## amorphous SiO2 with 4.1 OH per nm², C atom (in C5H9N2, which has no bond to the surface; bonded to H, C and N; one of 2 alike) of reacted 1,3-dimethylimidazol-2-ylidene (turned into C5H9N2 (with H from the slab, with no bond to the surface)), coverage 0.69 per nm²
HSE06 ΔSCF on r2SCAN+rVV10 geometries results
remark: its lab check passed, but had no case like this; one small patch, and a learned potential made the glass; the surface is metastable, as it has a lower form; other products may be lower
C 1s BE (vs. E$_{vac}$ of the adsorbate-free surface, one-point calibration to experiment): 292.19 eV

## monoclinic HfO2(001) between TaN(001) electrodes, N atom (bonded to 5 Ta at 2.12 to 2.32 Å; in the electrode's outer plane) in a stack
DFT-r2SCAN results
remark: one small model of the interface; the stack has a lower, rebuilt form
q$_{Bader}$(N) in the ground state: -1.76 e

## gaseous Mn(dmp)2, dmp: 3-dimethylaminopropyl
PBE0-D3(BJ) results
dipole moment μ: 3.27 D
HOMO energy, E$_{HOMO}$: -4.75 eV
theoretical ε$_{LUMO}$ − ε$_{HOMO}$: 4.41 eV
zero-point vibrational energy (ZPVE): 875.3 kJ/mol
S°(298 K): 550 J/(mol K)
harmonic frequency of the strongest IR band: 2997 cm^-1

## gas-phase reaction [Y(OH)3]2 → 2 Y(OH)3
ωB97M-V//PBE0-D3(BJ) results
remark: not checked against measurements
ΔH$_{diss}$ at 298 K: 263.2 kJ/mol
Δ$_{r}$G (298 K, 1 bar): 214 kJ/mol
Δ$_{r}$G (500 K, 1 bar): 179 kJ/mol
Δ$_{r}$G (700 K, 1 bar): 144 kJ/mol

## 3C-SiC (space group F$\bar{4}$3m, cubic), Cl$_{C}$, charge +3
PBEsol (partly with r2SCAN force constants) + T-matrix results
remark: not checked against measurements; the defect's scattering is probably a little low; a weak resonance can come from the cell's size; from a small supercell, whose images affect the defect strongly
ν$_{res}$ for phonon scattering: 6.2 THz

## gas-phase dissociation AlH2(hmds) → AlH2 + hmds, hmds: bis(trimethylsilyl)amido
ωB97M-V//ωB97X-D3(BJ) results
remark: not checked against measurements
BDE(0 K): 4.85 eV

## Ti(OtBu)4 adsorbed on hydroxylated α-Al2O3(0001), with 15.3 bridging OH per nm², coverage 0.73 per nm², intact
rev-vdW-DF2//r2SCAN+rVV10 results
remark: not checked against measurements
adsorption energy (negative if bound): -0.94 eV

## amorphous HfSiO4, reaction Hf-O + HCl → Hf-Cl + H-O of one molecule with one Hf-O bond, at one 2.11 Å bond picked as typical, with the attacked Hf bonded to 6 O, and the leaving O to 1 Si and 2 Hf at angles of 92° and 135° to the bond, in the product
r2SCAN+rVV10 results
remark: a learned potential made the glass; other bonds change too; the attacked bond doesn't fully break
net atomic charge on the attacked Hf (Bader): 2.64 e
leaving O Bader charge: -1.46 e
Bader charge of the molecule-derived Cl: -0.66 e
AIM charge on the hydrogen atom being transferred: 0.64 e

## tetragonal CdPd$_{5}$Se (space group P4/mmm, tetragonal), r2SCAN structure
r2SCAN+SOC + Boltzmann transport with a constant relaxation time results
remark: the same calculation in r2SCAN missed its lab check on Hall coefficients for a constant mean free path; a component's sign depends on the scattering that is assumed
ordinary Hall effect (OHE) coefficient in a weak a-axis magnetic field at 295 K (negative for electrons): 5.16 ×10⁻¹⁰ m³/C
low-field ordinary Hall coefficient R$_{H}$ at 295 K for B ∥ c: 1.12 ×10⁻¹⁰ m³/C
ordinary Hall effect (OHE) coefficient averaged over orientations at 295 K (weak field, negative for electrons): 3.82 ×10⁻¹⁰ m³/C

## gaseous CrH, name: chromium monohydride
ωB97M-V//ωB97X-D3(BJ) results
spin multiplicity of the ground state: 6

## cubic Mo (space group Im$\bar{3}$m, cubic), step edge parallel to [0$\bar{1}$1] (vicinal tilt toward (100)) between (211) terraces, unreconstructed, one layer high, from the vicinal (833) surface with terraces 9.9 Å wide
r2SCAN+rVV10 on rescaled PBEsol geometries results
remark: this method missed its lab check; depends on the convention for the terraces' area, here their perpendicular projection
step formation energy E$_{step}$ per unit cell along the step: 501 meV
step line energy: 112.5 meV/Å

## the reaction TaCp(NH)(CO)2* → TaCp(NH)(CO)* + CO* on N-terminated ε-TaN(10-11)
RPBE//rev-vdW-DF2 results
remark: this method puts whole depositions too far uphill
surface reaction energy ΔE, each adsorbate in its own cell: -0.17 eV